When N5SiTh2Y in No. 33 is calculated with r2SCAN meta-GGA, the net magnetic moment μ is 0.00 μ_B/atom.
We ran DFT (PBE) on palladium boride (Pd3B) in No. 62 and found that its net magnetic moment μ is 0.00 μ_B/atom.
We ran HSE06 hybrid DFT on elpasolite-type F6GaK2Na in No. 225 and found that its net magnetic moment μ is 0.00 μ_B/atom.
We ran r2SCAN meta-GGA on the Mn-Ir-Ga compound Mn8Ir9Ga2 in No. 99 and found that its net magnetic moment μ is 0.00 μ_B/atom.
When AgAlTe2 (silver aluminium telluride) in No. 122 is calculated with r2SCAN+rVV10, the net magnetic moment μ is 0.00 μ_B/atom.
We ran HSEsol on RaBaTi2Se6 in Pmn21 and found that its net magnetic moment μ is 0.00 μ_B/atom.
When tantalum copper aluminum hydride (TaCuAlH) in No. 129 is calculated with r2SCAN meta-GGA, the net magnetic moment μ is 0.00 μ_B/atom.
When Li2TlGaO4 in I-42m is calculated with r2SCAN meta-GGA, the net magnetic moment μ is 0.00 μ_B/atom.
When EuCuSi in P63/mmc is calculated with r2SCAN meta-GGA, the net magnetic moment μ is 0.00 μ_B/atom.
When AsCrNTh in No. 129 is calculated with r2SCAN meta-GGA, the net magnetic moment μ is 0.00 μ_B/atom.
When BeCl2 (beryllium chloride) in No. 218 is calculated with r2SCAN0, the net magnetic moment μ is 0.00 μ_B/atom.
When strontium manganese rhenium oxide (Sr2MnReO6) in No. 14 is calculated with r2SCAN meta-GGA, the net magnetic moment μ is 0.36 μ_B/atom. Experimentally, it has a saturation moment per atom of 0.28 μB (double perovskite, 4.2 K, at 5 T).
When cubic tantalum monocarbide is calculated with r2SCAN+rVV10, the net magnetic moment μ is 0.00 μ_B/atom.
We ran r2SCAN meta-GGA on Na2Ca2(CO3)3 in Amm2 and found that its net magnetic moment μ is 0.00 μ_B/atom.
We ran DFT (PBE) on Bi5Br9F6 in No. 143 and found that its net magnetic moment μ is 0.00 μ_B/atom.
We ran rev-vdW-DF2 on ordered RbI0.25Br0.75 in No. 229 and found that its net magnetic moment μ is 0.00 μ_B/atom.